Computed values

At the DFT (r2SCAN) level, the (10-10) surface of PdAs2O6 (palladium metaarsenate) in P-31m, no. 162 (top layer 2 O, then As) shows a moment within spheres of topmost atoms (Pd) of 0.01 μB.
According to DD-RSH-CAM, a H_{i} center in MgZn7O8 in Cm, no. 8 has a transition level above valence band (+1/0) of 4.33 eV and a transition level below conduction band (+1/0) of 0.04 eV.
According to r2SCAN with HSE06 band edges, N on O's site in Sr5Ga6O14 in P21/c (site 4e at 0.34 0.24 0.64) has an emission width at 300 K (hole capture at charge -1) of 0.62 eV.
At the hybrid DFT (HSE06) level, an As_{i} center in HfAs2O7 (hafnium pyroarsenate) in P21/c, no. 14 (remark: further charges may be stable) shows a transition level above valence band (+3/+2) of 2.24 eV, a transition level below conduction band (+3/+2) of 4.00 eV, a transition level above valence band (+2/+1) of 3.34 eV, a transition level below conduction band (+2/+1) of 2.91 eV, a transition level above valence band (+1/-1) of 3.92 eV and a transition level below conduction band (+1/-1) of 2.33 eV.